{"formula": "a-In–Ga–Zn–O with cation ratio In:Ga:Zn = 1:4:1", "case": "O atom (bonded to 1 In and 2 Ga; 2.45 Å from the defect) at an O vacancy (charge +2; the missing O was bonded to 2 In and 1 Ga; nearest metals In at 2.3 Å, Ga at 2.7 Å, In at 2.8 Å, Ga at 3.1 Å and Ga at 3.3 Å)", "xc": "r2SCAN meta-GGA", "remark": "such values missed their lab check; a learned potential made the glass", "oxygen-17 quadrupolar coupling C_Q [MHz]": 6.12, "EFG asymmetry parameter η": 0.27}
{"formula": "the reaction Cu(hfac)(vtms)(g) + Al(CH3)3(g) → Cu(s) + Al(hfac)(CH3)2(g) + vtms(g) + CH3(g)", "case": "hfac: hexafluoroacetylacetonate, vtms: vinyltrimethylsilane, SiC5H12", "xc": "r2SCAN+rVV10//rev-vdW-DF2", "remark": "this method missed its lab check, putting depositions too far uphill", "ΔE_elec of reaction [eV]": -0.43, "Gibbs free energy change at 200 °C for gaseous reactants and products each at 1 bar [eV]": -1.22, "Gibbs free energy change at 300 °C for gaseous reactants and products each at 1 bar [eV]": -1.36, "Gibbs free energy change at 400 °C for gaseous reactants and products each at 1 bar [eV]": -1.51}
{"formula": "rutile GeO2 (P42/mnm) with Sb on 4.17% of the Ge sites (1.5×10²¹ cm⁻³)", "case": "periodic array of neutral dopants, at the undoped r2SCAN lattice, no spin-orbit coupling", "xc": "HSE06 on r2SCAN geometries", "remark": "this method missed its lab check", "increase in the optical gap ΔEg,opt (undoped host, rigid bands, equal electron density) [eV]": 1.543, "electron optical mass (pristine host, rigid-band model, same carrier concentration) [m_e]": 0.471, "unscreened intraband plasma energy ħω_p of the dopant-free host with the Fermi level rigidly shifted to the same electron density [eV]": 2.09}
{"formula": "GaAl3P4", "sg": "P-43m", "case": "Li on Al's site, an ordered alloy", "xc": "DD-RSH-CAM", "PL FWHM (300 K, electron capture, initial charge -1) [eV]": 0.37}